Computed values

crystal; symmetry; case; theory; result
trigonal Ga3InN3Sb; P3m1; -; DFT-r2SCAN; average DOS within approximately ±0.2 eV of the Fermi level 0.120 states/eV per atom
trigonal ZnCdTe2; P3m1; -2% uniaxial strain along [11-20]; bond-order (force field); volume per atom 30.4 Å3/atom
monoclinic Ge4S2SeTe; Pm; -2% biaxial strain in the (001) plane; rev-vdW-DF2; direction-averaged in-plane stress σip (positive for tension) -2.260 GPa
perovskite potassium magnesium hydride; -; -; DFT-r2SCAN; lowest ω_opt(Γ) (< 0 if imaginary) 194.6 cm⁻¹